Task: estimate the r2SCAN+rVV10 with HSE06 band edges result for Cmcm SrSn(010) on C2/c ZrMo2O8(001) (remark: this method failed a lab check: a barrier's change between two metals on one substrate).
Answer: Schottky barrier to the conduction band 0.399 eV and Schottky barrier to the valence band 3.93 eV

Q: What does r2SCAN+rVV10 give for SrTl(110)/titanium nickel tin (110), coincidence cell 2?
A: The shortest interatomic distance across the interface is 2.79 Å and the dipole-induced potential shift at the interface is -1.11 eV.

Q: What does r2SCAN+rVV10 with HSE06 band edges give for a film of ferroelectric orthorhombic zirconia(210) on hexagonal gallium nitride (11-20)?
A: The valence band offset ΔEv (positive if lower in GaN) is -1.47 eV and the conduction band offset ΔEc (positive if lower in GaN) is 0.829 eV.
In experiments on the interface of GaN with ZrO2, the valence band offset is 1 eV (GaN's edge is the higher, film, ZrO2 by atomic layer deposition, XPS) and the conduction band offset is 1.2 eV (ZrO2's edge is the higher, film, ZrO2 by atomic layer deposition, XPS).

Task: estimate the r2SCAN+rVV10 result for P212121 Ag2SiO3(010) on Pnma Ca2Si(100).
Answer: ideal work of separation 2.98 J/m^2, shortest interatomic distance across the interface 2.19 Å and dipole-induced potential shift at the interface 3.04 eV

Q: What does HSE06 with spin–orbit coupling give for GaSb/InAs on InAs(001)?
A: The conduction band offset ΔEc (positive if lower in GaSb) is -0.899 eV, the valence band offset ΔEv (positive if lower in InAs) is 0.589 eV, the computed Eg(GaSb) is 0.610 eV and the computed Eg(InAs) is 0.300 eV.
Experiment gives the interface of GaSb with InAs a valence band offset of 0.51 eV (in size). Experiment gives the interface of InAs with GaSb a conduction band offset of 0.88 eV (GaSb's edge is the higher, 300 K).

Q: What does r2SCAN+rVV10 give for Fm-3m Rb2O(110) on Pm-3m Ca3SnO(110), fit 3?
A: The ideal work of separation is 1.10 J/m^2, the shortest interatomic distance across the interface is 2.16 Å and the dipole-induced potential shift at the interface is -1.54 eV.

Task: estimate the r2SCAN+rVV10 result for discandium carbide (01-11)/copper indium oxide (01-12).
Answer: shortest interatomic distance across the interface 2.04 Å and dipole-induced potential shift at the interface -0.664 eV

Q: What does HSE06 with r2SCAN's spin-orbit shift give for lanthanum oxybromide/bismuth oxybromide bilayer?
A: The computed Eg(BiOBr) is 3.08 eV and the computed Eg(LaOBr) is 5.54 eV.